Relaxed structures from a DFT study of these cases:
- interstitial Cl in TaB2 (P6/mmm)
- a neutral B vacancy in TaB2 (P6/mmm)
- Cl trapped at a vacancy of B in TaB2 (P6/mmm)
- a neutral Ta vacancy in TaB2 (P6/mmm)
- Cl trapped at a vacancy of Ta in TaB2 (P6/mmm)
- Cl migration by the interstitial mechanism in TaB2 (P6/mmm)

They can include metastable forms, forms that only their symmetry keeps from distorting, and reference structures, such as a clean host or a free molecule. Many lattices were held, and may come from another functional. Learned potentials proposed many of the starting structures, and made any amorphous part.

A supercell (128 B, 1 Cl and 64 Ta atoms), relaxed in r2SCAN:
193
Lattice="6.1875 -10.7171 0 -6.1875 -10.7171 0 0 0 -13.2325" pbc="T T T"
Ta -3.09 -16.075 -13.213
Ta 1.547 -8.039 -13.227
Ta -0.004 -5.358 -13.213
Cl -4.642 -9.815 -12.719
B 0.028 -17.91 -11.574
B -1.532 -16.988 -11.571
B 1.546 -16.996 -11.57
B -1.54 -15.181 -11.574
B 1.546 -15.188 -11.579
B -3.098 -14.273 -11.571
B -0.003 -14.292 -11.588
B 3.096 -14.292 -11.588
B -3.115 -12.457 -11.569
B -0.006 -12.497 -11.577
B 3.099 -12.496 -11.577
B -1.562 -11.599 -11.572
B 1.546 -11.604 -11.593
B 4.655 -11.599 -11.572
B -1.596 -9.828 -11.575
B 1.546 -9.83 -11.58
B 4.689 -9.828 -11.575
B -0.018 -8.937 -11.571
B 3.112 -8.937 -11.571
B -3.123 -7.193 -11.574
B -0.015 -7.157 -11.573
B 3.108 -7.157 -11.573
B -1.563 -6.271 -11.571
B 1.546 -6.257 -11.581
B -1.554 -4.463 -11.574
B 1.546 -4.445 -11.574
B 0.004 -3.555 -11.571
B 0.021 -1.74 -11.569
B -4.641 -11.681 -11.255
B -0.059 -19.618 -11.242
B -3.036 -8.901 -11.243
B -4.641 -9.817 -10.995
Ta 0.002 -16.071 -9.925
Ta 3.09 -16.071 -9.925
Ta -1.541 -13.396 -9.924
Ta 1.546 -13.394 -9.942
Ta 4.633 -13.396 -9.925
Ta 0.002 -10.724 -9.92
Ta 3.091 -10.724 -9.919
Ta 1.546 -8.033 -9.919
Ta 0.004 -5.36 -9.934
Ta 3.088 -5.36 -9.934
Ta -1.515 -8.014 -9.828
Ta 4.608 -8.014 -9.827
Ta 1.546 -2.714 -9.825
Ta 1.547 -18.684 -9.731
Ta -3.036 -10.756 -9.738
Ta 6.129 -10.756 -9.737
B -1.564 -16.95 -8.255
B -1.548 -15.181 -8.269
B 1.546 -15.164 -8.274
B -3.087 -14.313 -8.257
B 0.002 -14.291 -8.271
B 3.091 -14.291 -8.271
B 0.011 -12.512 -8.275
B 3.081 -12.512 -8.275
B 1.546 -11.615 -8.27
B 1.546 -9.825 -8.273
B 0.019 -8.927 -8.257
B 3.073 -8.927 -8.257
B -1.531 -6.233 -8.255
B 1.546 -6.25 -8.262
B -1.547 -4.464 -8.269
B -0.008 -3.596 -8.257
B -0.018 -19.637 -8.207
B -0.02 -17.83 -8.236
B 1.546 -16.927 -8.22
B -3.08 -12.536 -8.233
B -4.641 -11.633 -8.21
B -1.515 -11.633 -8.223
B 4.607 -11.633 -8.223
B -4.641 -9.824 -8.195
B -1.517 -9.821 -8.237
B 4.61 -9.821 -8.237
B -3.077 -8.919 -8.207
B -3.075 -7.113 -8.236
B 0.02 -7.129 -8.241
B 3.073 -7.129 -8.241
B 1.546 -4.489 -8.237
B -0.015 -1.819 -8.233
Ta 1.546 -18.741 -6.628
Ta -0.004 -16.066 -6.605
Ta 3.097 -16.065 -6.605
Ta -1.545 -13.404 -6.605
Ta 1.546 -13.392 -6.609
Ta -3.087 -10.719 -6.624
Ta 0.005 -10.718 -6.617
Ta 3.087 -10.719 -6.617
Ta 6.179 -10.719 -6.624
Ta -1.538 -8.03 -6.615
Ta 1.546 -8.03 -6.608
Ta 4.63 -8.03 -6.616
Ta 0.005 -5.362 -6.599
Ta 3.088 -5.362 -6.599
Ta -1.55 -2.687 -6.605
Ta 1.546 -2.693 -6.612
B -0.002 -19.647 -4.972
B -0.001 -17.863 -4.981
B -1.552 -16.973 -4.973
B 1.546 -16.97 -4.995
B -1.558 -15.186 -4.981
B 1.546 -15.181 -4.986
B -3.098 -14.292 -4.974
B -0.003 -14.29 -4.99
B 3.096 -14.29 -4.99
B -3.096 -12.501 -4.984
B 0 -12.5 -4.989
B 3.092 -12.5 -4.989
B -4.641 -11.608 -4.97
B -1.547 -11.609 -4.993
B 1.546 -11.602 -4.991
B 4.639 -11.609 -4.993
B -4.641 -9.822 -4.985
B -1.547 -9.821 -4.982
B 1.546 -9.81 -4.983
B 4.639 -9.821 -4.982
B -3.093 -8.93 -4.972
B 0.001 -8.927 -4.973
B 3.092 -8.927 -4.973
B -3.093 -7.146 -4.981
B 0.003 -7.146 -4.966
B 3.09 -7.146 -4.966
B -1.543 -6.256 -4.974
B 1.546 -6.255 -4.966
B -1.537 -4.469 -4.981
B 1.546 -4.469 -4.962
B 0.003 -3.575 -4.974
B 0.001 -1.784 -4.984
Ta -0.008 -16.053 -3.372
Ta 3.101 -16.053 -3.372
Ta -1.539 -13.412 -3.374
Ta 1.546 -13.394 -3.378
Ta 0.019 -10.718 -3.367
Ta 3.074 -10.718 -3.367
Ta -1.556 -2.695 -3.374
Ta 1.546 -18.729 -3.344
Ta -3.078 -10.728 -3.344
Ta 6.17 -10.728 -3.344
Ta -1.531 -8.025 -3.325
Ta 1.546 -8.03 -3.324
Ta 4.624 -8.025 -3.325
Ta 0.008 -5.364 -3.337
Ta 3.085 -5.364 -3.337
Ta 1.546 -2.703 -3.328
B 1.546 -16.866 -1.818
B -1.468 -11.66 -1.808
B 4.56 -11.661 -1.809
B -4.641 -9.82 -1.824
B -0.011 -19.641 -1.677
B -0.017 -17.81 -1.743
B -1.556 -16.956 -1.677
B -1.544 -15.178 -1.676
B 1.546 -15.136 -1.708
B -3.09 -14.307 -1.678
B 0.002 -14.287 -1.691
B 3.091 -14.287 -1.691
B -3.064 -12.543 -1.738
B 0.034 -12.525 -1.712
B 3.058 -12.525 -1.712
B -4.641 -11.623 -1.676
B 1.546 -11.617 -1.69
B -1.502 -9.831 -1.737
B 1.546 -9.829 -1.678
B 4.594 -9.831 -1.737
B -3.084 -8.924 -1.676
B 0.013 -8.929 -1.674
B 3.08 -8.929 -1.674
B -3.078 -7.093 -1.743
B -1.539 -6.239 -1.677
B 1.546 -6.25 -1.65
B -1.551 -4.461 -1.676
B -0.005 -3.59 -1.678
B -0.031 -1.826 -1.739
B 0.002 -7.14 -1.65
B 3.091 -7.14 -1.65
B 1.546 -4.469 -1.644
Ta 1.547 -18.406 -0.25
Ta -2.798 -10.896 -0.236
Ta 5.89 -10.897 -0.238
Ta -1.523 -18.769 -0.011
Ta -0.006 -16.059 -0.018
Ta 3.099 -16.058 -0.019
Ta -4.641 -13.367 -0.011
Ta -1.534 -13.412 -0.017
Ta 1.546 -13.396 -0.002
Ta 4.627 -13.412 -0.017
Ta 0.018 -10.724 -0.032
Ta 3.075 -10.724 -0.032
Ta -1.571 -8.052 -0.011

A supercell (127 B, 1 Cl and 64 Ta atoms), relaxed in r2SCAN:
192
Lattice="6.1875 -10.7171 0 -6.1875 -10.7171 0 0 0 -13.2325" pbc="T T T"
Ta -1.534 -13.399 -13.213
Ta 1.529 -13.402 -13.219
Ta -3.059 -10.717 -13.22
Ta -0.005 -10.712 -13.211
Ta -1.546 -8.041 -13.219
Ta 1.538 -8.038 -13.224
Ta 4.634 -8.025 -13.207
Ta 0.016 -5.39 -13.207
Ta 3.04 -10.68 -13.063
Ta -6.099 -10.624 -13.031
Ta -1.586 -2.806 -13.033
B 0.012 -17.845 -11.57
B -1.537 -16.96 -11.57
B 1.551 -16.974 -11.577
B -1.542 -15.186 -11.576
B 1.541 -15.198 -11.569
B -3.095 -14.292 -11.592
B 0.002 -14.304 -11.568
B -3.084 -12.5 -11.568
B -0.001 -12.507 -11.564
B 3.078 -12.512 -11.552
B -4.615 -11.614 -11.563
B -1.543 -11.606 -11.564
B 4.644 -11.613 -11.588
B -1.544 -9.815 -11.561
B -3.09 -8.917 -11.565
B -0.011 -8.922 -11.559
B -0.003 -7.15 -11.56
B -3.101 -7.139 -11.576
B 3.093 -7.134 -11.563
B -1.556 -6.266 -11.565
B 1.548 -6.257 -11.564
B 1.552 -4.478 -11.567
B 0.018 -3.594 -11.563
B 0.019 -1.798 -11.608
B 0.019 -19.615 -11.539
B 3.076 -14.322 -11.54
B 1.522 -11.612 -11.544
B -4.615 -9.797 -11.54
B 1.514 -9.802 -11.531
B 4.642 -9.801 -11.55
B 3.081 -8.904 -11.541
B -1.553 -4.5 -11.538
Ta 0.002 -21.429 -9.952
Ta -1.546 -2.681 -9.954
Ta -1.547 -18.739 -9.914
Ta -3.092 -16.067 -9.908
Ta -0.003 -16.07 -9.876
Ta -1.547 -13.399 -9.933
Ta 1.542 -13.4 -9.904
Ta -3.087 -10.716 -9.92
Ta -0.013 -10.712 -9.911
Ta 3.092 -10.713 -9.949
Ta -4.639 -8.034 -9.873
Ta -1.546 -8.042 -9.897
Ta 1.538 -8.026 -9.895
Ta -3.094 -5.363 -9.883
Ta 0.001 -5.367 -9.916
Ta 1.549 -2.681 -9.915
B -0.006 -19.666 -8.27
B -0.005 -17.864 -8.27
B -1.551 -16.967 -8.27
B 1.548 -16.967 -8.27
B -1.55 -15.175 -8.27
B 1.549 -15.172 -8.27
B -3.093 -14.284 -8.27
B -0.005 -14.284 -8.27
B 3.105 -14.275 -8.27
B -3.094 -12.504 -8.27
B -0.006 -12.5 -8.27
B 3.104 -12.498 -8.27
B -4.648 -11.611 -8.27
B -1.551 -11.613 -8.27
B 1.553 -11.607 -8.27
B 4.643 -11.611 -8.27
B -4.649 -9.837 -8.27
B -1.549 -9.827 -8.27
B 1.553 -9.829 -8.27
B 4.643 -9.834 -8.27
B -3.094 -8.938 -8.27
B -0.003 -8.931 -8.27
B 3.096 -8.939 -8.27
B -3.09 -7.145 -8.27
B -0.002 -7.141 -8.27
B 3.093 -7.142 -8.27
B -1.543 -6.247 -8.27
B 1.548 -6.244 -8.27
B 1.546 -4.459 -8.27
B -1.542 -4.449 -8.27
B -0.006 -3.565 -8.27
B -0.005 -1.781 -8.27
Ta -0.004 -16.07 -6.664
Ta -4.639 -8.034 -6.667
Ta -3.094 -5.363 -6.657
Ta 0.002 -21.429 -6.589
Ta -1.547 -18.739 -6.626
Ta -3.092 -16.067 -6.632
Ta -1.547 -13.399 -6.607
Ta 1.542 -13.4 -6.636
Ta -3.088 -10.716 -6.619
Ta -0.013 -10.712 -6.629
Ta 3.092 -10.713 -6.591
Ta -1.546 -8.041 -6.643
Ta 1.538 -8.026 -6.645
Ta 0.001 -5.366 -6.624
Ta -1.546 -2.681 -6.587
Ta 1.549 -2.681 -6.625
B 0.019 -19.615 -5.001
B 0.012 -17.845 -4.97
B -1.537 -16.961 -4.969
B 1.551 -16.973 -4.962
B -1.542 -15.186 -4.964
B 1.541 -15.198 -4.971
B 0.002 -14.304 -4.971
B 3.076 -14.322 -4.999
B -3.084 -12.5 -4.972
B -0.001 -12.507 -4.976
B 3.078 -12.512 -4.988
B -4.615 -11.614 -4.977
B -1.543 -11.607 -4.976
B 1.523 -11.612 -4.996
B 4.644 -11.613 -4.952
B -4.615 -9.797 -5
B -1.544 -9.815 -4.979
B 1.514 -9.802 -5.009
B 4.642 -9.801 -4.99
B -3.09 -8.917 -4.975
B -0.011 -8.922 -4.981
B 3.081 -8.905 -4.999
B -0.003 -7.15 -4.98
B -3.101 -7.139 -4.964
B 3.093 -7.134 -4.976
B -1.556 -6.266 -4.975
B 1.548 -6.257 -4.976
B -1.553 -4.5 -5.001
B 1.552 -4.478 -4.973
B 0.018 -3.594 -4.977
B -3.095 -14.292 -4.949
B 0.019 -1.798 -4.932
Ta 3.039 -10.68 -3.477
Ta -6.1 -10.624 -3.508
Ta -1.586 -2.806 -3.506
Ta 0.008 -16.081 -3.281
Ta -4.583 -13.436 -3.301
Ta -1.534 -13.399 -3.328
Ta 1.529 -13.402 -3.32
Ta -3.06 -10.717 -3.32
Ta -0.005 -10.712 -3.329
Ta -4.64 -8.047 -3.256
Ta -1.546 -8.041 -3.321
Ta 1.537 -8.038 -3.316
Ta 4.634 -8.025 -3.333
Ta -3.087 -5.354 -3.266
Ta 0.016 -5.39 -3.333
Ta 3.103 -5.374 -3.309
B -0.039 -19.714 -1.654
B -0.007 -17.887 -1.654
B -1.545 -16.98 -1.654
B 1.555 -16.971 -1.654
B -1.535 -15.186 -1.654
B 1.568 -15.165 -1.654
B -3.066 -14.301 -1.654
B 0.009 -14.282 -1.654
B 3.13 -14.223 -1.653
B -3.03 -12.515 -1.654
B -0.013 -12.501 -1.654
B 2.957 -12.45 -1.653
B -4.448 -11.596 -1.653
B -1.52 -11.608 -1.654
B 1.477 -11.586 -1.653
B 4.108 -11.303 -1.655
B -4.658 -9.88 -1.654
B -1.546 -9.831 -1.654
B 1.536 -9.819 -1.654
B 4.526 -9.73 -1.653
B -3.091 -8.94 -1.654
B -0.006 -8.934 -1.654
B 3.041 -8.885 -1.654
B -3.089 -7.148 -1.654
B 0.002 -7.141 -1.654
B 3.089 -7.135 -1.654
B -1.543 -6.253 -1.654
B 1.556 -6.276 -1.654
B 1.587 -4.511 -1.654
B -1.513 -4.42 -1.654
B 0.08 -3.751 -1.653
Cl -0.586 -1.442 -1.654
Ta -4.64 -8.047 -0.052
Ta 0.008 -16.08 -0.026
Ta -4.583 -13.436 -0.006
Ta -3.087 -5.355 -0.041
Ta 3.103 -5.374 0.001

A supercell (127 B, 1 Cl and 64 Ta atoms), relaxed in r2SCAN:
192
Lattice="6.1875 -10.7171 0 -6.1875 -10.7171 0 0 0 -13.2325" pbc="T T T"
Ta -1.542 -13.401 -13.229
Ta 1.54 -13.401 -13.228
Ta 0 -10.717 -13.211
Ta -1.541 -8.041 -13.225
Ta 1.54 -8.042 -13.224
Ta 0 -21.399 -13.118
Ta -4.609 -13.416 -13.13
Ta 4.609 -13.416 -13.132
Ta -3.028 -10.674 -13.115
Ta 3.027 -10.674 -13.116
Ta -0.001 -5.433 -13.135
B -0.001 -19.646 -11.575
B -0.001 -17.853 -11.578
B -1.543 -16.969 -11.582
B 1.542 -16.968 -11.582
B -1.544 -15.188 -11.582
B 1.543 -15.188 -11.582
B -3.097 -14.293 -11.578
B -0.001 -14.297 -11.577
B 3.096 -14.293 -11.578
B -3.075 -12.493 -11.559
B -0.001 -12.508 -11.57
B 3.075 -12.493 -11.559
B -4.622 -9.807 -11.555
B 4.621 -9.807 -11.555
B 0 -8.927 -11.554
B -3.096 -7.141 -11.567
B 3.095 -7.141 -11.567
B -1.556 -6.272 -11.553
B 1.555 -6.272 -11.553
B -1.546 -4.492 -11.556
B 1.546 -4.492 -11.557
B 0 -3.593 -11.557
B 0 -1.789 -11.596
B -4.625 -11.6 -11.549
B -1.526 -11.609 -11.548
B 1.525 -11.609 -11.548
B 4.625 -11.6 -11.55
B -1.525 -9.808 -11.536
B 1.524 -9.809 -11.536
B -3.082 -8.91 -11.547
B 3.081 -8.911 -11.547
B -0.001 -7.167 -11.532
Ta 0 -21.427 -9.953
Ta -1.546 -18.748 -9.91
Ta 1.546 -18.748 -9.911
Ta -3.092 -16.071 -9.914
Ta 0 -16.071 -9.891
Ta 3.091 -16.071 -9.914
Ta -1.548 -13.4 -9.926
Ta 1.547 -13.4 -9.927
Ta 4.64 -13.394 -9.948
Ta -3.085 -10.711 -9.925
Ta 0 -10.708 -9.898
Ta 3.084 -10.711 -9.925
Ta -1.54 -8.04 -9.893
Ta 1.54 -8.04 -9.894
Ta -0.001 -5.37 -9.921
Ta 1.546 -2.677 -9.948
B 0 -19.658 -8.295
B 0 -17.864 -8.281
B -1.552 -16.969 -8.286
B 1.552 -16.969 -8.285
B -1.55 -15.176 -8.282
B 1.549 -15.176 -8.282
B -3.1 -14.282 -8.291
B 0 -14.28 -8.284
B 3.099 -14.282 -8.291
B -3.098 -12.502 -8.279
B 0 -12.496 -8.284
B 3.097 -12.502 -8.279
B -4.642 -11.612 -8.271
B -1.55 -11.61 -8.269
B 1.549 -11.61 -8.269
B 4.642 -11.612 -8.271
B -4.643 -9.83 -8.28
B -1.548 -9.828 -8.261
B 1.547 -9.828 -8.261
B 4.643 -9.831 -8.28
B -3.094 -8.936 -8.27
B 0 -8.932 -8.263
B 3.093 -8.936 -8.27
B -3.088 -7.145 -8.28
B 0 -7.143 -8.259
B 3.087 -7.145 -8.28
B -1.544 -6.248 -8.271
B 1.543 -6.248 -8.272
B -1.543 -4.457 -8.283
B 1.543 -4.457 -8.283
B 0 -3.567 -8.274
B 0 -1.783 -8.285
Ta -1.553 -18.74 -6.659
Ta 1.553 -18.74 -6.658
Ta 0 -16.073 -6.68
Ta -3.097 -5.364 -6.658
Ta 3.097 -5.365 -6.66
Ta 0 -21.415 -6.625
Ta -4.633 -13.403 -6.625
Ta -1.537 -13.397 -6.645
Ta 1.538 -13.397 -6.644
Ta 4.633 -13.402 -6.626
Ta -3.086 -10.709 -6.612
Ta 0 -10.716 -6.623
Ta 3.085 -10.709 -6.613
Ta -1.545 -8.041 -6.636
Ta 1.544 -8.042 -6.635
Ta 0 -5.375 -6.627
B -0.001 -19.561 -5.077
B -3.035 -14.331 -5.057
B 3.036 -14.33 -5.054
B -0.001 -17.823 -4.995
B -1.543 -16.965 -4.982
B 1.542 -16.965 -4.982
B -1.522 -15.2 -4.995
B 1.521 -15.2 -4.995
B 0 -14.3 -4.976
B -3.073 -12.511 -5.003
B 0 -12.51 -4.972
B 3.073 -12.511 -5.002
B -4.642 -11.611 -4.954
B -1.541 -11.611 -4.968
B 1.54 -11.61 -4.967
B 4.642 -11.611 -4.954
B -4.633 -9.79 -5.015
B -1.543 -9.82 -4.962
B 1.542 -9.82 -4.962
B 4.633 -9.79 -5.015
B -3.09 -8.922 -4.971
B -0.001 -8.931 -4.958
B 3.09 -8.922 -4.971
B -0.001 -7.153 -4.956
B -3.097 -7.14 -4.972
B 3.097 -7.141 -4.972
B -1.55 -6.264 -4.974
B 1.549 -6.264 -4.974
B -1.564 -4.488 -5.006
B 1.564 -4.489 -5.007
B -0.001 -3.578 -4.958
B 0 -1.785 -5.036
Ta 0 -21.171 -3.515
Ta -4.436 -13.537 -3.482
Ta 4.437 -13.536 -3.478
Ta 1.546 -18.755 -3.31
Ta -0.001 -16.078 -3.292
Ta -1.548 -13.399 -3.322
Ta 1.546 -13.399 -3.321
Ta -3.102 -10.722 -3.307
Ta 0 -10.723 -3.307
Ta 3.101 -10.722 -3.306
Ta -1.551 -8.043 -3.295
Ta 1.55 -8.043 -3.296
Ta 4.641 -8.037 -3.309
Ta -3.095 -5.369 -3.309
Ta 0 -5.359 -3.306
Ta 3.094 -5.369 -3.309
Cl 0.003 -1.749 -2.397
B -1.552 -16.972 -1.66
B 1.551 -16.972 -1.66
B -0.001 -14.282 -1.666
B -0.001 -12.507 -1.651
B 0 -19.666 -1.638
B -0.001 -17.868 -1.649
B -1.552 -15.177 -1.648
B 1.551 -15.177 -1.648
B -3.101 -14.285 -1.641
B 3.099 -14.285 -1.641
B -3.107 -12.499 -1.643
B 3.104 -12.5 -1.642
B -1.54 -11.612 -1.639
B 1.539 -11.613 -1.639
B -4.645 -9.848 -1.645
B -1.554 -9.833 -1.64
B 1.553 -9.833 -1.64
B 4.644 -9.849 -1.644
B -3.092 -8.933 -1.641
B 0 -8.941 -1.65
B 3.091 -8.933 -1.641
B -3.099 -7.148 -1.648
B 0 -7.142 -1.643
B 3.098 -7.147 -1.648
B -1.552 -6.265 -1.643
B 1.551 -6.265 -1.643
B -1.54 -4.461 -1.64
B 1.537 -4.46 -1.641
B -4.447 -11.504 -1.378
B 4.446 -11.506 -1.381
B -0.002 -3.796 -1.414
Ta 1.547 -18.752 -0.001
Ta -0.001 -16.074 -0.027
Ta 4.639 -8.034 -0.002
Ta -3.097 -5.363 -0.001
Ta 3.096 -5.363 -0.002

A supercell (128 B, 1 Cl and 63 Ta atoms), relaxed in r2SCAN:
192
Lattice="6.1875 -10.7171 0 -6.1875 -10.7171 0 0 0 -13.2325" pbc="T T T"
Ta -3.091 -16.077 -13.231
Ta -0.003 -16.086 -13.23
Ta 1.554 -13.393 -13.228
Ta 3.121 -10.706 -13.231
Cl -5.621 -10.357 -13.229
Ta -1.579 -8.056 -13.231
Ta 1.533 -8.036 -13.23
Ta -0.008 -5.366 -13.23
B -1.549 -16.967 -11.563
B 1.538 -16.987 -11.58
B -1.546 -15.182 -11.573
B 1.55 -15.183 -11.58
B -3.09 -14.292 -11.562
B 0.001 -14.289 -11.582
B 3.099 -14.283 -11.571
B 0 -12.499 -11.577
B 3.114 -12.489 -11.574
B -1.566 -11.607 -11.579
B 1.553 -11.606 -11.574
B 4.679 -11.586 -11.592
B -1.572 -9.832 -11.575
B 1.547 -9.822 -11.571
B 4.655 -9.82 -11.563
B -3.126 -8.952 -11.558
B -0.012 -8.936 -11.575
B 3.1 -8.931 -11.564
B -3.112 -7.164 -11.574
B -0.012 -7.149 -11.578
B 3.09 -7.146 -11.567
B -1.559 -6.26 -11.578
B 1.543 -6.254 -11.577
B -1.544 -4.464 -11.571
B 1.544 -4.463 -11.569
B 0.004 -3.565 -11.565
B 0.013 -1.77 -11.568
B -0.014 -17.865 -11.547
B -3.099 -12.515 -11.542
B -0.036 -19.617 -11.423
B -4.625 -11.655 -11.433
B -4.622 -9.824 -11.308
Ta -1.557 -18.731 -9.873
Ta 1.558 -18.729 -9.852
Ta 0.002 -16.068 -9.912
Ta 3.087 -16.076 -9.922
Ta -4.622 -13.417 -9.875
Ta -1.534 -13.402 -9.908
Ta 1.556 -13.391 -9.938
Ta -0.003 -10.719 -9.917
Ta 3.086 -10.714 -9.904
Ta -1.533 -8.025 -9.9
Ta 1.548 -8.038 -9.925
Ta -0.002 -5.352 -9.928
Ta 3.084 -5.362 -9.914
Ta -1.547 -2.684 -9.905
Ta -3.063 -10.723 -9.84
Ta 6.181 -10.72 -9.844
B -0.001 -17.849 -8.259
B -1.55 -16.961 -8.261
B 1.552 -16.954 -8.251
B -1.543 -15.181 -8.27
B 1.551 -15.174 -8.267
B -3.087 -14.299 -8.262
B 0.007 -14.287 -8.26
B 3.094 -14.291 -8.269
B -3.083 -12.512 -8.256
B 0.01 -12.505 -8.266
B 3.09 -12.506 -8.271
B 1.547 -11.612 -8.268
B 4.631 -11.617 -8.253
B -1.531 -9.822 -8.253
B 1.543 -9.823 -8.272
B 4.632 -9.82 -8.253
B -3.085 -8.926 -8.258
B 0.004 -8.931 -8.269
B 3.084 -8.928 -8.265
B -3.086 -7.133 -8.255
B -0.002 -7.145 -8.262
B 3.084 -7.138 -8.254
B 1.543 -6.255 -8.263
B -1.543 -6.249 -8.272
B -1.548 -4.466 -8.271
B 1.547 -4.477 -8.253
B -0.002 -3.583 -8.267
B -0.001 -19.642 -8.238
B -4.637 -11.615 -8.242
B -1.529 -11.618 -8.249
B -4.637 -9.822 -8.228
B -0.002 -1.797 -8.249
Ta 1.549 -18.74 -6.614
Ta -3.081 -16.069 -6.614
Ta 0.003 -16.07 -6.614
Ta -1.541 -13.405 -6.615
Ta 1.551 -13.396 -6.612
Ta -3.079 -10.724 -6.615
Ta 0.011 -10.714 -6.614
Ta 3.089 -10.719 -6.614
Ta 6.18 -10.723 -6.613
Ta -1.543 -8.033 -6.614
Ta 1.538 -8.04 -6.614
Ta 4.632 -8.03 -6.616
Ta -3.085 -5.355 -6.615
Ta -0.005 -5.362 -6.614
Ta -1.551 -2.69 -6.615
Ta 1.545 -2.696 -6.615
B -0.002 -19.641 -4.99
B -0.001 -17.849 -4.97
B -1.55 -16.961 -4.967
B 1.552 -16.954 -4.978
B -1.543 -15.181 -4.959
B 1.552 -15.174 -4.962
B -3.087 -14.298 -4.967
B 0.007 -14.288 -4.969
B 3.095 -14.291 -4.959
B -3.083 -12.512 -4.973
B 0.009 -12.504 -4.963
B 3.091 -12.506 -4.958
B -4.636 -11.615 -4.987
B -1.53 -11.618 -4.98
B 1.547 -11.611 -4.96
B 4.631 -11.616 -4.975
B -4.636 -9.822 -5.001
B -1.531 -9.822 -4.976
B 1.544 -9.823 -4.957
B 4.632 -9.819 -4.976
B -3.085 -8.926 -4.972
B 0.004 -8.931 -4.96
B 3.084 -8.928 -4.964
B -3.085 -7.133 -4.974
B -0.002 -7.145 -4.967
B 3.085 -7.139 -4.974
B 1.543 -6.255 -4.966
B -1.544 -6.249 -4.957
B -1.549 -4.466 -4.958
B 1.547 -4.476 -4.975
B -0.002 -3.583 -4.962
B -0.001 -1.798 -4.979
Ta -1.557 -18.73 -3.352
Ta 1.559 -18.729 -3.378
Ta -4.622 -13.417 -3.353
Ta -3.062 -10.723 -3.389
Ta 6.182 -10.72 -3.385
Ta 0.002 -16.068 -3.317
Ta 3.087 -16.076 -3.305
Ta -1.534 -13.401 -3.319
Ta 1.556 -13.391 -3.297
Ta -0.003 -10.719 -3.312
Ta 3.086 -10.714 -3.325
Ta -1.533 -8.025 -3.328
Ta 1.548 -8.038 -3.306
Ta -0.002 -5.351 -3.302
Ta 3.085 -5.362 -3.316
Ta -1.547 -2.683 -3.322
B -4.619 -9.823 -1.921
B -0.034 -19.618 -1.804
B -4.625 -11.653 -1.795
B -0.014 -17.865 -1.683
B -1.549 -16.966 -1.666
B -1.546 -15.182 -1.656
B -3.09 -14.292 -1.667
B 3.098 -14.283 -1.659
B -3.099 -12.515 -1.688
B 0.001 -12.499 -1.652
B 3.114 -12.489 -1.655
B 1.554 -11.606 -1.655
B -1.572 -9.832 -1.654
B 1.547 -9.822 -1.658
B 4.656 -9.82 -1.666
B -3.125 -8.951 -1.673
B -0.012 -8.936 -1.654
B 3.099 -8.931 -1.665
B -3.112 -7.163 -1.655
B -0.012 -7.149 -1.651
B 3.09 -7.146 -1.663
B -1.558 -6.259 -1.651
B 1.543 -6.254 -1.652
B -1.544 -4.464 -1.659
B 1.544 -4.463 -1.66
B 0.004 -3.565 -1.664
B 0.013 -1.769 -1.66
B 1.538 -16.987 -1.648
B 1.55 -15.182 -1.649
B 0.002 -14.289 -1.647
B -1.566 -11.607 -1.65
B 4.679 -11.586 -1.637
Ta 1.493 -18.787 0.001
Ta -1.56 -13.389 0.001
Ta -3.175 -10.746 -0.001
Ta 0.021 -10.716 0.001
Ta 4.614 -8.021 -0.001
Ta -3.075 -5.331 0
Ta -1.532 -2.653 0.001
Ta 1.551 -2.698 0.001
